Ge$_7$Si$_{25}$ [P1]; r2SCAN + spin-orbit coupling (remark: The undoped crystal's own electrons and holes change the coefficient by 10 μV/K or more up to 10¹⁸ per cm³ at 600 K and up to 10¹⁹ at 900 K, and the second set's often at heavier doping and lower temperature too. Those values hang on the gap, and on giving electrons and holes the same relaxation time. r2SCAN usually makes a gap too narrow. HSE06 gives these bands a gap of 1.03 eV); undoped Seebeck coefficient (600 K): -10 μV/K; undoped Seebeck coefficient (900 K): 6 μV/K
defect chalcopyrite cobalt thiogallate; r2SCAN and PBEsol+U; static dielectric constant: 9.5
aluminum vanadium oxide Al$_4$VO$_7$ [Cmcm]; r2SCAN+U; mean on site force constant (Al): 456 N/m; mean on site force constant (V): 182 N/m; mean on site force constant (O): 298 N/m
sodium tin oxide Na$_4$SnO$_3$ [Cc], free carriers (electrons); HSE06 + spin-orbit coupling; Seebeck coefficient at 900 K (doping 1e+18 per cm³): -683 μV/K; Seebeck coefficient at 900 K (doping 1e+19 per cm³): -485 μV/K; Seebeck coefficient at 900 K (doping 1e+20 per cm³): -288 μV/K; Seebeck coefficient at 900 K (doping 1e+21 per cm³): -110 μV/K
Al$_3$AsSe$_3$ [Cm], at T = 600 K; r2SCAN+rVV10; median free path (heat carriers): 29 nm; median speed (heat carriers): 2.2 km/s; median lifetime (heat carriers): 13 ps
Ca2PtN2 [I4/mmm]; r²SCAN (remark: may be too low, without LO-TO splitting); highest phonon frequency: 760 cm-1
KNaPrTaO$_5$ [P4/nmm], at T = 300 K; r²SCAN; lattice thermal conductivity within one 100 nm grain (a): 2.4 W/(m K); lattice thermal conductivity within one 100 nm grain (b): 2.4 W/(m K); lattice thermal conductivity within one 100 nm grain (c): 1.4 W/(m K)
Bi2Te3 [Fmm2]; r2SCAN + spin-orbit coupling (remark: The undoped crystal's own electrons and holes change the coefficient by 10 μV/K or more up to 10¹⁹ per cm³ at 300 K, up to 10²⁰ at 600 K and up to 10²⁰ at 900 K, and the second set's often at heavier doping and lower temperature too. Those values, of which some even have their sign reversed, hang on the gap, and on giving electrons and holes the same relaxation time. r2SCAN usually makes a gap too narrow. HSE06 gives these bands a gap of 0.18 eV); undoped Seebeck coefficient (c, 300 K): -196 μV/K; undoped Seebeck coefficient (c, 600 K): -105 μV/K; undoped Seebeck coefficient (c, 900 K): -71 μV/K
BaAs2F8 [C2/m], electrons; r2SCAN + spin-orbit coupling; Seebeck coefficient at 600 K (doping 1e+18 per cm³): -718 μV/K; Seebeck coefficient at 600 K (doping 1e+19 per cm³): -520 μV/K; Seebeck coefficient at 600 K (doping 1e+20 per cm³): -323 μV/K; Seebeck coefficient at 600 K (doping 1e+21 per cm³): -133 μV/K
lanthanum nickel germanide LaNi$_2$Ge$_2$ [I4/mmm]; r²SCAN; highest mode slope: 3.0 cm-1/GPa; highest mode Gruneisen parameter: 1.42; least Gruneisen parameter of modes from 50 cm-1: 1.38; bulk modulus: 111 GPa
Gd11Y5O24 [C2], at 300 K; r²SCAN; lattice thermal conductivity: 9.7 W/(m K); isotopically pure lattice thermal conductivity: 9.7 W/(m K); lattice thermal conductivity in 100 nm grains: 4.5 W/(m K); lattice thermal diffusivity: 4.4 mm²/s; isochoric heat capacity: 2.21 MJ/(m³ K); heat capacity weighted anharmonic linewidth percent of frequency: 1.5
RbGaH2AsO4F3 [C2/c]; r²SCAN; mean phonon frequency (Rb): 77 cm-1; mean phonon frequency (Ga): 249 cm-1; mean phonon frequency (H): 1634 cm-1; mean phonon frequency (As): 322 cm-1; mean phonon frequency (O): 467 cm-1; mean phonon frequency (F): 281 cm-1
zirconium tin fluoride ZrSnF$_6$ [Fm-3m]; r²SCAN (remark: has imaginary modes); highest polar longitudinal frequency: 582 cm-1
TiAt$_2$ [P-3m1]; r2SCAN+rVV10; mean phonon frequency (Ti): 162 cm-1; mean phonon frequency (At): 64 cm-1
Ni-Cu compound NiCu$_3$ [Cmmm]; r²SCAN; plasma energy (a): 5.9 eV; plasma energy (b): 6.2 eV; plasma energy (c): 6.0 eV
ordered CdSe$_{0.25}$S$_{0.75}$ [R3m]; r2SCAN+rVV10; rms displacement at 298 K (Cd, c): 0.144 Å; rms displacement at 298 K (Cd, perpendicular to c): 0.145 Å; rms displacement at 298 K (Se, c): 0.130 Å; rms displacement at 298 K (Se, perpendicular to c): 0.139 Å; rms displacement at 298 K (S, c): 0.128 Å; rms displacement at 298 K (S, perpendicular to c): 0.126 Å
manganese gallium iridium oxide MnGaIrO$_6$ [C2/c], at T = 300 K; r2SCAN+U; frequency below which heat is carried (50%): 72 cm-1; frequency below which heat is carried (90%): 153 cm-1
erbium rhodium silicide ErRhSi [Pnma]; r²SCAN; mean phonon frequency (Er): 108 cm-1; mean phonon frequency (Rh): 141 cm-1; mean phonon frequency (Si): 293 cm-1
HgCdS2 [P-4m2]; HSE06 + spin-orbit coupling; undoped Seebeck coefficient (a, 900 K): -437 μV/K; undoped Seebeck coefficient (c, 900 K): -441 μV/K
strontium rhodium boride Sr$_2$Rh$_5$B$_4$ [Fmmm]; r²SCAN; plasma energy: 3.3 eV; root mean square Fermi speed: 0.38 ×10⁶ m/s; coupling weighted logarithmic mean phonon energy: 29 meV; coupling weighted root mean square phonon energy: 39 meV; lambda times mean square phonon energy: 970 meV²; phonon energy below which half of lambda lies: 27 meV
Co<sub>2</sub>TbB<sub>2</sub> [I4/mmm]; r²SCAN (remark: without LO-TO splitting); highest zone-center phonon: 608 cm⁻¹
zinc nickel oxide ZnNi$_4$O$_5$ [C2/m]; r2SCAN+U; isochoric specific heat at 298 K: 0.535 J/(g K)
BaPd2As2 [I4/mmm]; r²SCAN; rms displacement along one axis at 0 K (Ba): 0.037 Å; rms displacement along one axis at 0 K (Pd): 0.041 Å; rms displacement along one axis at 0 K (As): 0.042 Å
lead bismuth telluride Pb$_2$Bi$_2$Te$_5$ [P-3m1]; r2SCAN+rVV10; rms displacement at 298 K (Pb, c): 0.159 Å; rms displacement at 298 K (Pb, perpendicular to c): 0.140 Å; rms displacement at 298 K (Bi, c): 0.138 Å; rms displacement at 298 K (Bi, perpendicular to c): 0.111 Å; rms displacement at 298 K (Te, c): 0.147 Å; rms displacement at 298 K (Te, perpendicular to c): 0.113 Å
CaPdF6 [R-3], holes; HSE06 + spin-orbit coupling (remark: The holes are so heavy that they may hop rather than move in bands, which the calculation assumes); Seebeck coefficient at 900 K (doping 1e+18 per cm³): 893 μV/K; Seebeck coefficient at 900 K (doping 1e+19 per cm³): 694 μV/K; Seebeck coefficient at 900 K (doping 1e+20 per cm³): 496 μV/K; Seebeck coefficient at 900 K (doping 1e+21 per cm³): 296 μV/K
copper cobalt tin sulfide CuCoSnS$_4$ [Imma]; r²SCAN; electronic permittivity: 12.1; ionic permittivity: 2.79; refractive index: 3.48; birefringence: 0.020; reflectance below the gap: 0.307; electronic polarisability: 23.5 Å³ per formula unit
Ga2TeS2 [I41md]; r²SCAN; band gap's slope at 300 K (by vibrations at a fixed lattice): -0.83 meV/K; band gap's zero point shift (by vibrations at a fixed lattice): -135 meV; band gap's shift at 300 K (by vibrations at a fixed lattice): -316 meV
Li-Tl compound Li$_5$Tl$_2$ [R-3m]; PBEsol + spin-orbit coupling; superconducting temperature at other mu star (0.10): 1.5 K; superconducting temperature at other mu star (0.16): 0.55 K
LaYO3 [Imma]; r²SCAN; volume: 15.5 Å³ per atom
Gd2O2Se [P-3m1], at 600 K; r²SCAN; lattice thermal conductivity: 6.1 W/(m K); isotopically pure lattice thermal conductivity: 6.2 W/(m K); lattice thermal conductivity in 100 nm grains: 4.6 W/(m K); lattice thermal diffusivity: 2.7 mm²/s; isochoric heat capacity: 2.22 MJ/(m³ K); heat capacity weighted anharmonic linewidth percent of frequency: 2.8
AgBiCuF6 [C2/c]; r2SCAN and HSE06 (remark: has imaginary modes); electronic permittivity: 2.69; refractive index: 1.64; birefringence: 0.124; reflectance below the gap: 0.059; electronic polarisability: 11.7 Å³ per formula unit; highest polar longitudinal frequency: 528 cm-1
YMgIn [P-62m]; r²SCAN; electron phonon coupling lambda: 0.08; three lowest branches share of lambda: 20 %; superconducting temperature: 0.00 K; superconducting temperature anisotropic: 0.00 K; Sommerfeld coefficient with phonon enhancement: 0.96 mJ/(K² mol of formula units); states of both spins at Fermi level: 0.13 per eV per atom